Within optB88-vdW, Mo2TaC (P6_3/mmc, hexagonal) is found to have a near-Fermi-level density of states (DOS, window half-width ≈ 0.2 eV) of 0.754 states/eV per atom.
A (001)-oriented slab of AlPd8 (thickness ≈ 8 Å, Ga substituted for the outermost Al) was studied in DFT (PBEsol), where its near-Fermi-level density of states (DOS, window half-width ≈ 0.2 eV) equals 1.232 states/eV per atom.
Within r²SCAN+rVV10, PdRh3 (I4/mmm, tetragonal) is found to have a near-Fermi-level density of states (DOS, window half-width ≈ 0.2 eV) of 1.485 states/eV per atom and an average band velocity magnitude at E_F of 3.511 10⁵ m/s.
Within DFT (PBEsol), In2NiPt3La2(11-20) (P3m1, trigonal) (thickness t = 9.1 Å) is found to have a near-Fermi-level density of states (DOS, window half-width ≈ 0.2 eV) of 0.504 states/eV per atom.
Au3Ge2(100) (P-1, triclinic) (thickness t = 4.9 Å) was studied in BEEF-vdW (remark: doubtful), where its near-Fermi-level density of states (DOS, window half-width ≈ 0.2 eV) equals 0.483 states/eV per atom.
Within r²SCAN+D3(BJ), AlPt2Ba2(10-11) (R-3m, rhombohedral) (thickness t = 15.0 Å) (remark: doubtful: the cells may differ in a second way, such as a distortion that only some of them made, so their differences needn't come from the stated change) is found to have a near-Fermi-level density of states (DOS, window half-width ≈ 0.2 eV) of 0.606 states/eV per atom.
Cu2YbSi2 (I4/mmm, tetragonal) was studied in DFT (PBEsol), where its near-Fermi-level density of states (DOS, window half-width ≈ 0.2 eV) equals 1.202 states/eV per atom.
Al4Co5Cr (P4/mmm, tetragonal) was studied in HSEsol, where its near-Fermi-level density of states (DOS, window half-width ≈ 0.2 eV) equals 0.209 states/eV per atom, its spin polarisation in the vicinity of the Fermi level equals 28.07 % and its largest atomic spin magnetic moment equals 1.669 Bohr magnetons.
A (010) film of MoPt2Si2Ge (about 9 Å thick (on the ordered crystal's own axes), with Ni for the outermost Si) was studied in hybrid DFT (HSE06), where its near-Fermi-level density of states (DOS, window half-width ≈ 0.2 eV) equals 0.395 states/eV per atom.
Within DFT (r2SCAN), a (11-20)-oriented slab of Zn2LaSrSi2 (thickness t ≈ 8 Å (ordered-cell indices)) is found to have a near-Fermi-level density of states (DOS, window half-width ≈ 0.2 eV) of 0.564 states/eV per atom.
Within DFT (LDA), Fe2USi2(100) (I4/mmm, tetragonal) (thickness t = 3.9 Å) is found to have a near-Fermi-level density of states (DOS, window half-width ≈ 0.2 eV) of 0.718 states/eV per atom and a largest atomic spin magnetic moment of 0.000 Bohr magnetons.
PtGdP(11-20) (P-6m2, hexagonal) (thickness t = 8.2 Å) was studied in hybrid DFT (HSE06), where its near-Fermi-level density of states (DOS, window half-width ≈ 0.2 eV) equals 0.192 states/eV per atom, its spin polarisation in the vicinity of the Fermi level equals 21.09 % and its largest atomic spin magnetic moment equals 7.097 Bohr magnetons.
Bi2ZnLa6 (P-62m, hexagonal) was studied in HISS, where its near-Fermi-level density of states (DOS, window half-width ≈ 0.2 eV) equals 1.099 states/eV per atom.
Within r²SCAN+D3(BJ), a 2D sheet of VSiTe (P4/nmm, tetragonal) (3 ML) is found to have a near-Fermi-level density of states (DOS, window half-width ≈ 0.2 eV) of 0.563 states/eV per atom.
Ir4Mn(110) (I4/m, tetragonal) (thickness t = 8.5 Å) was studied in PBEsol+SOC (remark: not the ground state), where its near-Fermi-level density of states (DOS, window half-width ≈ 0.2 eV) equals 1.197 states/eV per atom, its largest atomic spin magnetic moment equals 2.963 Bohr magnetons and its largest single-atom μ_orb (magnitude) equals 0.094 Bohr magnetons.
Within DFT (PBEsol), the (001) surface of La3FeC3 (Cmcm) (10.9 Å film) is found to have a near-Fermi-level density of states (DOS, window half-width ≈ 0.2 eV) of 0.719 states/eV per atom, a spin polarisation in the vicinity of the Fermi level of 8.83 % and a largest atomic spin magnetic moment of 0.558 Bohr magnetons.